Crystal  Symmetry  Case  Functional  Remark  Result
monoclinic Ag3Ta5  C2/m  under biaxial strain of +1.6% in the (010) plane  EAM (force field)  -  total energy per atom referenced to zero strain 6.397 meV per atom; average in-plane normal stress (+ tensile, − compressive) 3.412 GPa
trigonal ordered Mg0.5Zn0.5O  P3m1  [11-20] axis strained uniaxially by +1.5%  PET-OMAD-S (machine-learned potential)  -  total energy per atom referenced to zero strain 0.931 meV per atom; σ (uniaxial, tension positive) 1.673 GPa
monoclinic Ge5Si4C3  Pm  [001]–[010] shear strain: +1.8%  SevenNet-0 (machine-learned potential)  -  total energy per atom referenced to zero strain 0.495 meV per atom; tangential stress 0.518 GPa
trigonal Mo3S4Te2  P3m1  -3% biaxial strain in (0001), no Poisson relaxation  r2SCAN+D3(BJ)  -  total energy per atom referenced to zero strain 30.85 meV per atom; average in-plane normal stress (+ tensile, − compressive) -8.271 GPa
orthorhombic ordered Rb0.5Na2.5As  Immm  under biaxial strain of +1% in the (010) plane  r2SCAN  -  total energy per atom referenced to zero strain 0.616 meV per atom; average in-plane normal stress (+ tensile, − compressive) 0.349 GPa
rhombohedral Ga5In2PSb6  R3m  +3.6% axial strain along [0001] at fixed cross-section  CHGNet 0.3.0+D3(BJ) (machine-learned potential)  doubtful: it relaxed to a cell whose proportions differ from the given one's by over 8%  total energy per atom referenced to zero strain 8.917 meV per atom; σ (uniaxial, tension positive) 2.598 GPa
rhombohedral Sb2Se2Te  R-3m  [11-20] axis strained uniaxially by +2%  r2SCAN+D3(BJ)  -  total energy per atom referenced to zero strain 2.154 meV per atom; σ (uniaxial, tension positive) 1.190 GPa
4H-metallic silver  P6_3/mmc  [1-100]–[11-20] shear strain: +4.5%  PET-OMat-S (machine-learned potential)  -  total energy per atom referenced to zero strain 2.516 meV per atom; tangential stress 0.957 GPa
cubic platinum (Pt)  Fm-3m  [001] axis strained uniaxially by -1.2%  GFN1-xTB (tight binding)  -  total energy per atom referenced to zero strain 0.000 meV per atom; σ (uniaxial, tension positive) 0.061 GPa
hexagonal titanium(IV) selenide (TiSe2)  P6_3mc  +1.6% biaxial strain in (0001), no Poisson relaxation  rev-vdW-DF2  -  total energy per atom referenced to zero strain 3.780 meV per atom; average in-plane normal stress (+ tensile, − compressive) 1.938 GPa
monoclinic ZnAg2SiO4  Pc  under biaxial strain of +0.8% in the (001) plane  r2SCAN  -  total energy per atom referenced to zero strain 0.458 meV per atom; average in-plane normal stress (+ tensile, − compressive) 0.890 GPa
rhombohedral ordered In0.8Al0.2P0.8Sb0.2  R3m  [0001] axis strained uniaxially by -1%  MACE-MPA-0 (machine-learned potential)  -  total energy per atom referenced to zero strain 0.777 meV per atom; σ (uniaxial, tension positive) -0.931 GPa
tetragonal magnesium boronitride (Mg3BN3)  P4/mmm  under biaxial strain of -2% in the (001) plane  MACE-MPA-0 (machine-learned potential)  -  total energy per atom referenced to zero strain 5.670 meV per atom; average in-plane normal stress (+ tensile, − compressive) -4.345 GPa
monoclinic Zn6CuRuSr2  C2/m  +3% biaxial strain in (001), no Poisson relaxation  PET-OMat-S (machine-learned potential)  -  total energy per atom referenced to zero strain 12.68 meV per atom; average in-plane normal stress (+ tensile, − compressive) 2.906 GPa
orthorhombic Al6Zn6ScY2  Fmmm  [001] axis strained uniaxially by +2.4%  PET-OMat-S (machine-learned potential)  -  total energy per atom referenced to zero strain 3.355 meV per atom; σ (uniaxial, tension positive) 2.401 GPa
tetragonal Cu3SbTe4  I-42m  under biaxial strain of +3% in the (001) plane  PET-OMat-S (machine-learned potential)  -  total energy per atom referenced to zero strain 6.620 meV per atom; average in-plane normal stress (+ tensile, − compressive) 1.297 GPa
cubic CoFe2Ge  F-43m  [001] axis strained uniaxially by -1%  PET-OMat-S (machine-learned potential)  -  total energy per atom referenced to zero strain 0.500 meV per atom; σ (uniaxial, tension positive) -1.387 GPa
tetragonal MoZr4N4  I4/m  under biaxial strain of -1.5% in the (001) plane  PET-MAD-S 1.6 (machine-learned potential)  -  total energy per atom referenced to zero strain 9.790 meV per atom; average in-plane normal stress (+ tensile, − compressive) -8.463 GPa
rhombohedral Ga3InBP5  R3m  under biaxial strain of -1.5% in the (11-20) plane  MACE-MPA-0 (machine-learned potential)  -  total energy per atom referenced to zero strain 4.248 meV per atom; average in-plane normal stress (+ tensile, − compressive) -2.276 GPa
tetragonal ordered BaSn0.5Ge0.5O3  P4/mmm  under biaxial strain of +2.4% in the (001) plane  rigid-ion Morse (force field)  -  total energy per atom referenced to zero strain 11.24 meV per atom; average in-plane normal stress (+ tensile, − compressive) 5.535 GPa
tetragonal Ga4Au3NiCa2  P-4m2  +3.6% biaxial strain in (100), no Poisson relaxation  HSE06  doubtful  total energy per atom referenced to zero strain 26.17 meV per atom
YScSe2O6F2  Pm  +1.6% biaxial strain in the (010) plane  MACE-MPA-0 (machine-learned potential)  -  total energy per atom referenced to zero strain 3.663 meV per atom; average in-plane normal stress (+ tensile, − compressive) 2.179 GPa
orthorhombic VMg2O3  Immm  [010] axis strained uniaxially by +2%  PET-OMat-S+D3(BJ) (machine-learned potential)  -  total energy per atom referenced to zero strain 3.604 meV per atom; σ (uniaxial, tension positive) 5.609 GPa
CsRbPtH4  I-4m2  +2% uniaxial strain along [100]  r2SCAN+rVV10  -  total energy per atom referenced to zero strain 0.206 meV per atom; σ (uniaxial, tension positive) 0.188 GPa